Calculated properties

Q: What does DFT (r2SCAN) give for Cu8O7 in I-4m2?
A: The pressure derivative of the highest mode frequency is 5.7 cm-1/GPa, the Gruneisen parameter of the highest phonon mode is 1.06, the min. Grüneisen γ (modes ≥ 50 cm-1) is -0.5 and the B is 126 GPa.

Task: estimate the DFT (r2SCAN) result for tetragonal iron thiogallate in I-42m.
Answer: pressure derivative of the highest mode frequency 8.2 cm-1/GPa, Gruneisen parameter of the highest phonon mode 1.12, min. Grüneisen γ (modes ≥ 50 cm-1) -0.4 and B 50 GPa